Calculated properties

Formula, Case, Theory, Remark, "ΔG‡(25 °C, largest rise from reactants or any earlier minimum) [kJ/mol]"
the aqueous cleavage of the Si-N bond of Si(OH)3-N(SiH3)2 (a cluster model of silicon nitride) by H2PO4⁻, "3 further explicit waters, etchant at 1 mol/L, an alternative to the lowest path found, associative path", ωB97M-V/C-PCM//B3LYP-D4, this method missed its lab check; ωB97M-V's Si-N barriers are far below those from measured etch rates, 74.3